DFT results

Q: What does HISS give for regular Zn-O bonding site near the all-amorphous interface of HfO<sub>2</sub> on InGaZn<sub>4</sub>O<sub>7</sub> (0.2 Å into the amorphous HfO2 from interface 1, total charge 0, reaction: among the atoms of Zn-O + HF, a step that breaks Zn-O, Zn-O, Hf-O, Hf-F, Hf-O, Hf-O, Hf-F, Hf-O and O-H and forms Ga-O, Hf-O, Hf-O, Hf-O, Hf-F, Hf-F and O-H) (remark: one path at one site in one model; a more direct path may be much lower; not checked against measurements)?
A: The forward reaction barrier is 1.61 eV and the activation energy for the reverse reaction, E<sub>a</sub>,r is 1.35 eV.

Task: estimate the ωB97M-V//ωB97X-D3(BJ) result for gaseous Al(OiPr) (name: isopropoxoaluminium).
Answer: energy of the relaxed cation relative to the cation at the neutral geometry -0.16 eV

Q: What does DFT (r2SCAN) give for an In atom (neighbours O at 2.09, 2.13, 2.14, 2.16 and 2.22 Å; nearest metal Zn at 2.96 Å; 4.01 Å from the defect) at interstitial H (charge 0; as H on metal; nearest metals Zn at 1.7 Å, Zn at 2.0 Å, Zn at 2.2 Å, Zn at 2.7 Å and Zn at 2.8 Å) in amorphous oxide of In and Zn in the atomic ratio 1:3 (remark: a learned potential made the glass; the structure isn't a minimum in HSE06; this form is never the stable one in HSE06)?
A: The site-projected s spin magnetisation (PAW sphere) is -0.001 electrons, the atomic p spin population (PAW sphere) is 0.000 electrons and the d-orbital spin population in the atom's PAW sphere is 0.002 electrons.

Task: estimate the hybrid DFT (HSE06) result for the carbon–magnesium complex (C<sub>Si</sub>–Mg<sub>Si</sub>) in α-quartz silica (P3<sub>2</sub>21) (charge -1, spin 1/2, about C1 symmetry, nucleus: Mg with 4 O at 1.87 to 2.00 Å, part of the defect, 3.67 Å from the atom with the most spin) (remark: the isotropic part lacks core polarization).
Answer: ²⁵Mg Fermi contact term a<sub>iso</sub> 0.07 MHz and ²⁵Mg axial hyperfine parameter b (A∥ = a + 2b) -0.10 MHz

Q: What does DFT (LDA) give for perovskite LaScO3 ((110) film at +2% biaxial strain, space group Pnma, pseudocubic axes a ≤ b) (remark: the same calculation in r2SCAN+rVV10 missed its lab check; r2SCAN+rVV10 missed a lab check of how strain shifts anatase's soft mode)?
A: The wavenumber of the soft transverse optical phonon polarised along a is 156 cm⁻¹, the soft phonon frequency for polarization along b is 156 cm⁻¹, the soft-mode frequency along the c axis is 136 cm⁻¹, the soft-mode dielectric strength normalised to the sum over all polar phonons (E ∥ a) is 0.31, the soft-mode fraction of the ionic dielectric constant along b is 0.31 and the Δε<sub>soft</sub>/ε<sub>ion</sub> along c is 0.60.

Task: estimate the DFT (r2SCAN) result for an O atom (bonded to 3 In and 1 Zn; 3.33 Å from the defect) at interstitial H (charge +1; as a hydroxyl; nearest metals In at 2.4 Å, Zn at 2.5 Å, In at 2.6 Å, Zn at 2.9 Å and In at 3.2 Å) in amorphous In-Zn oxide (In:Zn = 5:1) (remark: not checked against measurements; a learned potential made the glass; without the cell's charged background, about 0.2 eV higher per unit of positive charge; with the core hole its sign may differ).
Answer: O 1s binding energy shift without final-state effects, relative to the O average in the defect-free film 0.14 eV and initial-state O 1s core-level binding energy shift relative to the same atom in the defect-free structure 0.24 eV

Task: estimate the scalar-relativistic LDA result for an isolated system of one neutral iron atom and one neutral tellurium atom (lowest potential curve found, separated-atom asymptote set to zero) (remark: not checked against measurements).
Answer: pair interaction energy at an interatomic distance of 2.2 Å -3.996 eV

Q: What does DFT (r2SCAN) give for amorphous gallium zinc oxide (1:1 Ga:Zn) with one O replaced by F (charge +1, as a fluoride ion, with F bonded to Ga at 1.91 Å, Zn at 2.00 Å, Ga at 2.34 Å) (remark: a learned potential made the glass)?
A: The highest harmonic LVM wavenumber of the defect in a rigid host is 476 cm⁻¹ and the q<sub>Bader</sub> of that F is -0.80 e.

Q: What does PBEsol on r²SCAN geometries give for Zr on W's site in amorphous W2N (mean over sites) (remark: not checked against measurements; a learned potential made the glass)?
A: The substitution energy relative to bulk Zr and bulk W is -0.61 eV.

Task: estimate the PBE0-D3(BJ)//ωB97X-D3(BJ) result for the gas-phase dissociation Sn(vinyl) → Sn + C2H3 (remark: not checked against measurements; an atom's spin-orbit lowering may be too small).
Answer: BDE(0 K) 2.61 eV

Q: What does ωB97M-V//ωB97X-D3(BJ) give for the gas-phase dissociation GaCl2(OtBu)⁺ → GaCl(OtBu) + Cl⁺ (remark: not checked against measurements)?
A: The dissociation energy at 0 K is 7.70 eV.

Q: What does scalar-relativistic r²SCAN give for an isolated pair of neutral N and Ga atoms (lowest electronic state found, spin-unrestricted)?
A: The N<sub>α</sub> − N<sub>β</sub> at R = 0.4 Å is 0.00, the N<sub>α</sub> − N<sub>β</sub> at R = 0.45 Å is 0.00, the N<sub>α</sub> − N<sub>β</sub> at R = 0.5 Å is 0.00, the N<sub>α</sub> − N<sub>β</sub> at R = 0.6 Å is 0.00, the N<sub>α</sub> − N<sub>β</sub> at R = 0.7 Å is 0.00 and the N<sub>α</sub> − N<sub>β</sub> at R = 0.8 Å is 0.00.

Task: estimate the r²SCAN+rVV10 result for a C atom (bonded to 3 H and C) of intact adsorbed EtOH on bare monoclinic ZrO2(-111) (coverage 0.75 per nm²).
Answer: internuclear distance of the carbon-hydrogen bond 1.09 angstrom, C–C bond length 1.51 angstrom and height z (z = 0 at the top heavy atom of the adsorbate-free surface) 2.4 angstrom

Q: What does a collision-limit estimate on r²SCAN-D4//PBE0-D3(BJ) give for the gas-phase reaction WCl5(NMe3) → WCl5 + NMe3 (remark: not checked against measurements; spin-orbit coupling is treated only roughly)?
A: The upper bound on log10(k∞/s⁻¹) at 200 °C is 8.7, the upper bound on log10(k∞/s⁻¹) at 300 °C is 10.3 and the upper bound on log10(k∞/s⁻¹) at 400 °C is 11.5.

Task: estimate the DFT (r2SCAN) result for an O vacancy near the interface of HfO<sub>2</sub>/SiO<sub>2</sub> on the (001) surface of Si (in amorphous HfO<sub>2</sub>, 2.7 Å from the first SiO<sub>2</sub>/HfO<sub>2</sub> interface (interface 2), site coordinated by 3 Hf) (remark: one site in one model; the same calculation in HSE06 missed its lab check).
Answer: energy of the +1/0 charge transition level above the valence-band maximum of silicon 0.55 eV

Q: What does DFT (r2SCAN) give for an In atom (with a share of the trapped electrons; neighbours O at 2.17, 2.18, 2.32, 2.37 and 2.44 Å; nearest metal Zn at 2.65 Å; 1.87 Å from the defect) at an O vacancy (charge 0; the missing O was bonded to 2 In, 1 Ga and 1 Zn; nearest metals Zn at 1.5 Å, In at 1.9 Å, Ga at 2.1 Å, In at 3.0 Å and Ga at 3.6 Å) in a-InGaZnO<sub>4</sub> (cooling rate 3 K/ps) (remark: a learned potential made the glass; includes a lasting rearrangement of the glass)?
A: The n<sub>s</sub>(defect) − n<sub>s</sub>(no defect) within the same atom's sphere is 0.14.